Simulation summary

Task: estimate the r²SCAN result for the (11-20) surface plane of Mg2SeTe [#166] (12.1 Å film).
Answer: ionization energy 5.09 eV

Q: What does HSEsol give for the (100) surface plane of Rb2SiH5F [#107] (5.7 Å film)?
A: The ionization energy is 4.85 eV.

Task: estimate the HISS result for the (010) surface of CuMnBiSe3 [P21/m] (7.8 Å film) (remark: not the ground state).
Answer: ionization energy 6.00 eV

Task: estimate the SOGGA result for the (100) surface of Zn4STe3 [I-42m] (14.7 Å film).
Answer: ionization energy 4.73 eV

Q: What does HISS give for the (0001) surface plane of Fr3As [#194] (5.7 Å film)?
A: The ionization energy is 1.89 eV.

Q: What does r2SCAN+D3(BJ) give for a free-standing 2D crystal of Mo3W2Se10 [#8] (1 layer)?
A: The ionization energy is 5.46 eV.

Q: What does WC give for the (100) surface plane of MgTe [#136] (15.5 Å film)?
A: The ionization energy is 6.10 eV.

Q: What does PBEsol give for the (010) surface of KGeF3 [P21/m] (11.2 Å film)?
A: The ionization energy is 5.86 eV.

Task: estimate the PBEsol result for the (0001) surface plane of ScNa3Br6 [#163] (19.4 Å film).
Answer: ionization energy 7.53 eV

Q: What does r²SCAN give for the (11-20) surface of MgHgI2 [R-3m] (6.1 Å film)?
A: The ionization energy is 6.04 eV.

Q: What does HSE06 give for the (11-20) surface plane of TlKCl2 [#160] (8.7 Å film)?
A: The ionization energy is 6.27 eV.

Task: estimate the r²SCAN result for the (11-20) surface plane of ZnKSb [#187] (9.0 Å film).
Answer: ionization energy 3.72 eV

Task: estimate the vdW-DF-cx result for the (001) surface of LiYF4 [I41/a] (10.7 Å film).
Answer: ionization energy 8.68 eV

Task: estimate the HISS result for the (001) surface plane of Mg2GeO4 [#70] (8.1 Å film).
Answer: ionization energy 8.37 eV

Q: What does HSE06 give for the (001) surface plane of SiGe [#58] (7.9 Å film, hydrogen-capped)?
A: The ionization energy is 4.96 eV.

Task: estimate the HSE06 result for the (100) surface plane of SnIn2ZnSb4 [#121] (16.0 Å film).
Answer: ionization energy 5.19 eV

Task: estimate the HISS result for a (110) thin film of B4CO4 (about 12 Å thick (on the ordered crystal's own axes), with Se for the outermost O).
Answer: ionization energy 6.34 eV

Task: estimate the r2SCAN+D3(BJ)-ATM result for a neutral Cu vacancy (V_Cu) in a sheet of CuF3 (32-atom cell).
Answer: ionization energy 10.24 eV

Q: What does r²SCAN give for the (11-20) surface plane of KBr3 [#166] (10.6 Å film)?
A: The ionization energy is 6.48 eV.

Task: estimate the HISS result for a free-standing 2D crystal of MoWSSe3 [#10] (1 layer) (remark: doubtful).
Answer: ionization energy 5.72 eV

Q: What does revTPSS give for the (010) surface of KCNS [Pbcm] (9.9 Å film)?
A: The ionization energy is 5.99 eV.

Task: estimate the r²SCAN result for the (001) surface plane of CsI2Br [#62] (4.8 Å film).
Answer: ionization energy 6.32 eV

Q: What does HSE06 give for the (11-20) surface plane of GaRbPH [#156] (5.9 Å film)?
A: The ionization energy is 3.87 eV.

Q: What does rev-vdW-DF2 give for a free-standing 2D crystal of Ga6Te4SeS [#8] (2 layers) (remark: doubtful)?
A: The ionization energy is 5.29 eV.

Q: What does HSE06 give for the (101) surface plane of Ga2Sr3O6 [#139] (11.3 Å film)?
A: The ionization energy is 5.73 eV.

Q: What does AM05 give for the (100) surface plane of NbMnO4 [#119] (3.9 Å film)?
A: The ionization energy is 6.14 eV.

Q: What does LDA give for a neutral Hf vacancy (V_Hf) (next to 2 S and 4 Se) in a sheet of HfSSe (36-atom cell)?
A: The ionization energy is 6.15 eV.

Q: What does HSE06 give for the (010) surface plane of CrCuBaTe3 [#11] (6.3 Å film) (remark: doubtful: the k-points may have missed a band edge, or a crossing of bands)?
A: The ionization energy is 4.07 eV.

Task: estimate the PBEsol result for a free-standing 2D crystal of Al2S3.
Answer: ionization energy 6.90 eV

Q: What does r²SCAN give for the (010) surface plane of VSrO3 [#11] (7.9 Å film)?
A: The ionization energy is 3.36 eV.

Task: estimate the PBEsol result for the (0001) surface plane of delta-phase Zr3Y4O12 (8.8 Å film).
Answer: ionization energy 6.78 eV

Task: estimate the LDA result for the (010) surface plane of InAgTe2 [#33] (9.1 Å film).
Answer: ionization energy 5.37 eV